Simulation summary

Al₂NP [P3m1, no. 156] / DFT (PBE) (remark: doubtful: it includes the strain energy of another functional's geometry) / enthalpy of formation: -0.67 eV/atom
InGaAl2O6 [R3] / DFT (r2SCAN) (remark: doubtful: it includes the strain energy of another functional's geometry) / enthalpy of formation: -2.55 eV/atom
Ga₂NAs [R3m, no. 160] / PBE+D3 / enthalpy of formation: -0.12 eV/atom
Sc₃Hf₃FeTe₂ [Amm2, no. 38] / DFT (PBE) / enthalpy of formation: -0.53 eV/atom
Ta₉Co₂S₆ [P6̄2m, no. 189] / revPBE / enthalpy of formation: -0.73 eV/atom
NbVC [P2₁/m, no. 11] / DFT (PBEsol) / enthalpy of formation: -0.47 eV/atom
Ti₂N₂O [Cc, no. 9] / DFT (LDA) (remark: doubtful: it includes the strain energy of another functional's geometry) / enthalpy of formation: -2.24 eV/atom
ordered Ge₂.₅Si₀.₅N₄ [I4̄, no. 82] / MS2 (remark: doubtful: it includes the strain energy of another functional's geometry) / enthalpy of formation: -0.18 eV/atom
Si3Ge5 [P-43m] / PET-OMat-S (machine-learned potential) / enthalpy of formation: 0.02 eV/atom
Td-tungsten(IV) selenide, nanosheet, 1 ML / PET-OMat-S+D3(BJ) (machine-learned potential) / enthalpy of formation: -0.34 eV/atom
NaLi₅CdBr₈ [Immm, no. 71] / PBE+D3(BJ) (remark: doubtful: it includes the strain energy of another functional's geometry) / enthalpy of formation: -1.61 eV/atom
Li₂PdH₄ [I4/mmm, no. 139] / DFT (PBE) / enthalpy of formation: -0.30 eV/atom
ordered GaAs₀.₇₅P₀.₂₅ [P4̄3m, no. 215] / DFT (PBEsol) / enthalpy of formation: -0.33 eV/atom
Ti₂Co₂NiSi₄ [P3m1, no. 156] / DFT (PBE) (remark: doubtful: it includes the strain energy of another functional's geometry) / enthalpy of formation: -0.38 eV/atom
SnPt2S2Se4 [C2], sheet, 1 layer / DFT (r2SCAN) (remark: doubtful: it includes the strain energy of another functional's geometry) / enthalpy of formation: -0.47 eV/atom
SiO₂ (silicon dioxide) [Pna2₁, no. 33] / MACE-MPA-0+D3(BJ) (machine-learned potential) / enthalpy of formation: -2.99 eV/atom [experiment: SiO2 (α-quartz, P3121): formation enthalpy = -911 kJ/mol (298 K)]
Sc3In2GaN6 [P2/m] / DFT (PBE) (remark: doubtful: it includes the strain energy of another functional's geometry) / enthalpy of formation: -0.78 eV/atom
NbMoAs2 [P-6m2] / DFT (LDA) (remark: doubtful: it includes the strain energy of another functional's geometry) / enthalpy of formation: -0.10 eV/atom
In₂GaAl₂Sb₅ [Cm, no. 8] / DFT (PBEsol) / enthalpy of formation: -0.09 eV/atom
Ni₂GaSb [Pmn2₁, no. 31] / DFT (PBEsol) / enthalpy of formation: -0.27 eV/atom
Sr₂HfRuO₆ [I4/m, no. 87] / rSCAN (remark: doubtful: it includes the strain energy of another functional's geometry) / enthalpy of formation: -2.92 eV/atom
In₂Ga₃AsSb₄ [Cm, no. 8] / DFT (LDA) (remark: doubtful: it includes the strain energy of another functional's geometry) / enthalpy of formation: -0.13 eV/atom
TaVP₂ [Imm2, no. 44] / vdW-DF (remark: doubtful: it includes the strain energy of another functional's geometry) / enthalpy of formation: -0.75 eV/atom
BeSnAs₂ [R3m, no. 160] / BLYP+D3(BJ) / enthalpy of formation: -0.05 eV/atom